r²SCAN+rVV10 predicts that a freestanding (101)-oriented tetragonal Hf0.5Zr0.5O2 (P42/nmc) thin film with a thickness of 6 cation layers (Miller indices for a 3.6 × 3.6 × 5.2 Å cell, alternate Hf and Zr planes, bare, 1 Zn_Hf and 1 V_O per 45 Å² of cell area, dopants placed mid-slab) (remark: not checked against measurements; the doped film is only metastable) has a mean effective coordination number of Zn of 5.3, a mean bond length of Zn of 2.149 Å, a mean Bader charge of Zn of 1.39 e, a shortest distance from Zn to O vacancy of 4.21 Å and a mean change in the bond vectors far from the dopants of 0.11 Å.